compound, space group, theory, result
PtAg3SbTe4, "Pbca, no. 61", r2SCAN+rVV10, enthalpy of formation -0.2 eV/atom
MnNbP, "Pnma, no. 62", r²SCAN, shear modulus μ 119 GPa; Young modulus 293 GPa
VTi, "Pm-3m, no. 221", PBEsol, net spin moment 0.0 μB/atom
V6Si4O13F2, P-1, r2SCAN+rVV10, max. atomic moment 2.12 μB; μ_0M_s 0.00 T; energy change from FM to the most stable non-FM ordering -298 meV per magnetic atom
Mo6TiS8, "R-3, no. 148", r²SCAN, atomic volume 18 Å^3/atom
Ir2FeRe3, "P-6m2, no. 187", r²SCAN, ρ 19.70 g/cm^3; decomposition energy (negative if stable) 174 meV/atom; crystal binding energy relative to isolated atoms 7.00 eV/atom; density of states at the Fermi energy 0.58 per eV per atom
Mn2La3N6, "I4/mmm, no. 139", PBEsol, max. atomic moment 1.63 μB; μ_0M_s 0.00 T; abs((N_↑ − N_↓)/(N_↑ + N_↓)) at E_F 0.00 %; energy change from FM to the most stable non-FM ordering -15 meV per magnetic atom
CrV8Hf3, "P3m1, no. 156", r²SCAN, atomic volume 16 Å^3/atom
NbGe5, Pmma, r²SCAN, ρ 6.56 g/cm^3; decomposition energy (negative if stable) 338 meV/atom; crystal binding energy relative to isolated atoms 4.13 eV/atom; density of states at the Fermi energy 0.45 per eV per atom
Mn2GeTaSe6, "R-3, no. 148", r2SCAN+rVV10, atomic volume 23 Å^3/atom
Cu3YO3, "Pccn, no. 56", r²SCAN, enthalpy of formation -1.7 eV/atom
RhCu2SrN3, "Pmm2, no. 25", r²SCAN, net spin moment 0.0 μB/atom